Computed values

We ran BEEF-vdW on Rb2NaLiBr4 (rubidium sodium lithium bromide) (P4mm) and found that its CBM effective mass is 0.41 m₀.

We ran r²SCAN+rVV10 on the Hf-Co-Ag compound Hf4CoAg (P4/mmm) and found that its volume is 18.9 Å^3/atom.